| formula | functional | remark | result |
|---|---|---|---|
| CC(CF3)O(ads) on Ru(0001) | optB88-vdW//rev-vdW-DF2 | the same calculation in rev-vdW-DF2 missed its lab check | formation energy (against CH4(g), H2O(g), HF(g) and H2(g)) 4.59 eV |
| CH(ads) on Mo(110) | r2SCAN+rVV10//rev-vdW-DF2 | the same calculation in rev-vdW-DF2 missed its lab check | formation energy (against CH4(g) and H2(g)) 0.16 eV |